First-principles data

| Crystal | Case | Theory | Remark | Result |
|---|---|---|---|---|
| Cl in place of an interfacial Sc atom in the Al3Sc(111)/Ru(0001) coincidence cell | one solute atom per 0.87 nm², matched at 3:13 surface cells, rotated by 16.1°, Ru strained by 2.7% and 2.7% | r2SCAN | not checked against measurements; an idealized interface, with no sites tried inside the Ru; the conductor would break within itself first | free-surface segregation energy from a substitutional site in bulk Al3Sc (negative if bound) (solute on the Ru fracture surface) -3.33 eV |
| Si in place of Sc at the Al3Sc(111) / TaN(0001) (WC-type, Ta-terminated) coincidence interface | one solute atom per 0.87 nm², matched at 1:4 surface cells, rotated by 0°, TaN strained by -1.6% and -1.6% | r2SCAN | not checked against measurements; an idealized interface, with no sites tried inside the TaN; the host has moments that may be an artifact; the conductor would break within itself first | free-surface segregation energy from a substitutional site in bulk Al3Sc (negative if bound) (solute on the TaN fracture surface) -1.62 eV |
| Cl replacing Al at the coincidence heterointerface of Al3Sc(111) and the Ti-terminated (111) face of TiN | one solute atom per 0.87 nm², matched at 1:4 surface cells, rotated by 0°, TiN strained by -3.4% and -3.4% | r2SCAN | not checked against measurements; an idealized interface, with no sites tried inside the TiN; the conductor would break within itself first | free-surface segregation energy from a substitutional site in bulk Al3Sc (negative if bound) (solute on the Al3Sc fracture surface) -3.37 eV |